With HSE06, we obtain for a regular As-As bond with added O near the interface of Al₂O₃ on As-terminated In₀.₅Ga₀.₅As(001) (1.2 Å inside the In₀.₅Ga₀.₅As from interface 1, where its top As-terminated (001) surface meets Al₂O₃) (remark: one site in one model; one charge is only metastable; the passivant doesn't stay bonded at the defect; a nearby site is lower; a lower state of another sort isn't counted; includes a wider rearrangement of the stack; this method missed its lab check) a Fermi level position above the In₀.₅Ga₀.₅As VBM where the stable charge state changes between 0 and -1 of 1.31 eV.